Formula; System; Functional; Remark; Hf 4f7/2 XPS binding energy referred to the vacuum level of the surface before adsorption and calibrated to a single measured peak [eV]
hydroxylated m-HfO₂(-111) slab with 2.3 singly coordinated and 2.3 bridge-bonded OH groups per nm² of surface; "surface Hf atom (bonded to 6 O, and to N of the adsorbate; 1.5 Å below the adsorbate-free surface's top heavy atom) beside intact adsorbed trimethyl(pyrrolidino)silane, coverage 0.76 per nm²"; PBEsol ΔSCF on r²SCAN+rVV10 geometries; "its lab check passed, but had no case like this; its calibration, in a metal, may not carry over; less sure for a transition metal in a compound"; 21.16